{"compound": "Y3InTe2", "space_group": "Immm", "system": "temperature: 300, mass of: In, mass: 27.0", "method": "Boltzmann equation in r2SCAN+rVV10, with In's mass set to 27", "remark": "without scattering by electrons; metallic, and in good metals electrons carry most of the heat; the lattice part leaves out scattering by electrons, so may be too high", "lattice thermal conductivity along b at 300 K by the Boltzmann equation in r2SCAN, with one element's mass changed [W/(m K)]": 24.05, "lattice thermal conductivity along c at 300 K by the Boltzmann equation in r2SCAN, with one element's mass changed [W/(m K)]": 16.09}
{"compound": "defect chalcopyrite In2ZnTe4", "method": "a photodiode's simulation (drift-diffusion, with HSE06's gap and AMSET on r2SCAN's bands)", "photodiode bandwidth [GHz]": 10.98, "bandwidth-efficiency product [GHz]": 10.97, "saturation current density [A/cm²]": 1054.5, "quantum efficiency at 670 nm [%]": 100}
{"compound": "C2H5N3S2", "space_group": "P21", "method": "r2SCAN+rVV10", "volume [Å³ per atom]": 10.8}
{"compound": "Ho3N2", "space_group": "P-3m1", "method": "r²SCAN", "remark": "4f moments left out", "net moment [μB per atom]": 0.00}
{"compound": "AgCuAl2Te4", "space_group": "I-4", "system": "(132) surface", "method": "r2SCAN+rVV10", "surface energy [J/m²]": 0.60}
{"compound": "HfSc2Se4", "space_group": "Cmmm", "method": "r2SCAN+rVV10, from the Fermi surface", "mean plasma frequency [eV]": 3.83}
{"compound": "Sb4SeS2", "space_group": "R-3m", "method": "r2SCAN+D4", "energy of formation [eV per atom]": -0.15}
{"compound": "AlRhCa", "space_group": "Pbcm", "method": "r2SCAN with the coupling to phonons", "Sommerfeld coefficient γ in r2SCAN, with any correction for spin-orbit coupling [mJ/(mol K²)]": 6.91}
{"compound": "SnTbTe", "space_group": "P4/nmm", "method": "HSE", "remark": "4f levels left out", "calculated band gap [eV]": 0.00}
{"compound": "LaSr4Te5", "space_group": "I4/mmm", "method": "r2SCAN+rVV10", "energy of formation [eV per atom]": -1.98}
{"compound": "Ge3Te4", "space_group": "R-3m", "method": "r²SCAN", "resistivity at 300 K [μΩ cm]": 70.2}
{"compound": "1T-TiTe2", "space_group": "P-3m1", "method": "vdW-DF3-opt2", "energy of formation [eV per atom]": -0.71, "expt.": "formation enthalpy -50.9 kcal/mol, or -0.736 eV/atom"}
{"compound": "Sc2AsSe", "space_group": "Imma", "system": "spin-orbit: if heavy", "method": "anisotropic Eliashberg theory in r2SCAN", "superconducting temperature by anisotropic Eliashberg theory in r2SCAN, with any correction for spin-orbit coupling [K]": 0.0}
{"compound": "In4SnSe8", "space_group": "R3m", "method": "r2SCAN+rVV10", "density [g/cm³]": 5.75, "energy above competing phases [meV/atom]": 12, "cohesive energy [eV/atom]": 3.35}
{"compound": "double perovskite InBa2SbO6", "method": "AMSET without the carriers' screening of phonons (r2SCAN's bands fitted to HSE06's, with spin-orbit coupling)", "share of polar phonons in the pure crystal's scattering of holes at 600 K [%]": 98, "ratio of the best axis's peak power factor with holes at 600 K by AMSET to the worst axis's at that doping": 1.0, "peak power factor with holes at 600 K by AMSET along the best axis [μW/(cm K²)]": 4.6, "conductivity with 10¹⁹ holes per cm³ at 600 K by AMSET [S/cm]": 2, "mobility with 10¹⁹ holes per cm³ at 600 K by AMSET [cm²/(V s)]": 1}
{"compound": "GaNb6C4", "space_group": "Cmcm", "method": "r²SCAN", "resistivity at 300 K [μΩ cm]": 57.2}
{"compound": "Li2PtIn", "space_group": "F-43m", "system": "(110) surface", "method": "r2SCAN+rVV10", "work function [eV]": 3.96}
{"compound": "La2AuP2O", "space_group": "C2/m", "method": "r2SCAN+rVV10", "volume [Å³ per atom]": 20.9}
{"compound": "Sn3O4", "space_group": "P42/mbc", "method": "HSE", "calculated least direct gap [eV]": 2.44, "calculated band gap with spin-orbit coupling [eV]": 2.35, "expt.": "Sn3O4 (phase not stated): band gap 2.9 eV (approximate value)"}
{"compound": "Co4Mn3Si", "space_group": "I4/mmm", "method": "r²SCAN", "width of the hyperbolic range of photon energy [eV]": 0.00, "chroma C*": 8, "lightness L*": 75, "redness a*": -5, "yellowness b*": -6, "least plasma energy over polarisations [eV]": 2.86}
{"compound": "CdCu2SiSe2S2", "space_group": "Pmn21", "system": "temperature: 600, bands: hse06, carriers: holes, doping: 19", "method": "AMSET without the carriers' screening of phonons (r2SCAN's bands fitted to HSE06's, with spin-orbit coupling)", "Seebeck coefficient with 10¹⁹ holes per cm³ at 600 K by AMSET [μV/K]": 477, "peak power factor with holes at 600 K by AMSET [μW/(cm K²)]": 12.3, "peak power factor with holes at 600 K by AMSET along the best axis [μW/(cm K²)]": 25.1, "ratio of the best axis's peak power factor with holes at 600 K by AMSET to the worst axis's at that doping": 4.8, "peak figure of merit with holes at 600 K for an assumed lattice": 0.52}
{"compound": "ZnInAsSe", "space_group": "R3m", "method": "r2SCAN's bands fitted to HSE06's (with spin-orbit coupling)", "band gap of the bands used, in HSE06 with spin-orbit coupling [eV]": 0.97}
{"compound": "Al5La3O12", "space_group": "Ia-3d", "method": "Boltzmann equation in r2SCAN", "share of the lattice thermal conductivity that is tunnelling between modes at 300 K by the Boltzmann equation in r2SCAN [%]": 12.09, "ratio of the best direction's lattice thermal conductivity to the worst's at 300 K by the Boltzmann equation in r2SCAN": 1.00, "lattice thermal conductivity in its worst direction at 300 K by the Boltzmann equation in r2SCAN [W/(m K)]": 7.97, "mean width of the phonons, as a share of their frequency, in r2SCAN at 300 K [%]": 1.4, "mean lattice thermal conductivity in r2SCAN at 300 K [W/(m K)]": 7.97}
{"compound": "Mo5GaC2", "space_group": "Immm", "system": "(013) surface", "method": "r²SCAN", "work function [eV]": 3.90}
{"compound": "Sc4C3", "space_group": "I-43d", "system": "temperature: 900, bands: hse06, carriers: electrons, doping: 19", "method": "strained cells' stresses (r2SCAN+rVV10)", "longitudinal modulus, as AMSET was given it [GPa]": 221}
{"compound": "HgMgSe2", "space_group": "I-42d", "system": "temperature: 300, bands: hse06, carriers: holes, doping: 19", "method": "perturbation theory (r2SCAN)", "electronic permittivity, as AMSET was given it": 6.5}
{"compound": "SiSeS", "space_group": "P21/c", "method": "Boltzmann equation in r2SCAN+D4", "share of the lattice thermal conductivity that is tunnelling between modes at 300 K by the Boltzmann equation in r2SCAN [%]": 2.20, "mean lattice thermal conductivity at 300 K by the Boltzmann equation in r2SCAN [W/(m K)]": 3.23, "mean width of the phonons, as a share of their frequency, in r2SCAN with dispersion forces at 300 K [%]": 1.0, "lattice thermal conductivity in its worst direction at 300 K by the Boltzmann equation in r2SCAN [W/(m K)]": 0.76, "ratio of the lattice thermal conductivity in r2SCAN with dispersion forces at 300 K in the best direction to that in the worst": 7.9}
{"compound": "CdSnSbP", "space_group": "Cc", "method": "HSE", "calculated band gap [eV]": 0.52}
{"compound": "GaCo5", "space_group": "P-62m", "method": "r²SCAN", "spin polarisation of the current, negative for the minority spin [%]": 82, "lowest plasma frequency of any direction [eV]": 5.45, "highest plasma frequency of any direction [eV]": 5.76, "resistivity times mean free path [10⁻¹⁶ Ω m²]": 11.6, "resistivity times mean free path, along the best axis [10⁻¹⁶ Ω m²]": 11.6, "resistivity times mean free path, along the worst axis [10⁻¹⁶ Ω m²]": 11.6}
{"compound": "Sn4NaSe8", "space_group": "R-3m", "method": "r2SCAN+rVV10", "plasma frequency along a [eV]": 2.77, "plasma frequency along b [eV]": 2.77, "plasma frequency along c [eV]": 1.22, "highest plasma frequency of any direction [eV]": 2.77}
{"compound": "VMoB2", "space_group": "Amm2", "system": "(113) surface", "method": "r²SCAN", "surface energy [J/m²]": 3.55}
{"compound": "Na3Bi2B3O9", "space_group": "P21/c", "system": "gap: own, wavelength: 589, thickness: 500", "method": "r2SCAN with independent particles and r2SCANh's gap, at long wavelengths", "long-wave refractive index by independent particles": 1.85, "long-wave birefringence by independent particles": 0.134}